DFT results

[r2SCAN+rVV10] β-Si3N4(0001) surface terminated with 6.0 NH2 and 6.0 NH per nm², band of the N-C stretch of CH3 bonded to N (mixed with the N-C stretch of CH2 bonded to C and N; C-C stretch of CH3 bonded to C; the highest in wavenumber of 3 such; one mode per cell) at the reacting site after the step N-H* + Hf(NEtMe)4 → N-Hf(NEtMe)3* + HNEtMe, cell area 1.5 nm² (remark: the product may have lower forms): mean length of the stretching bonds = 1.451 Å, Cartesian force constant between the bond's two atoms (along the bond) = 19.5 eV/Å², share of the named motion in the band = 34 %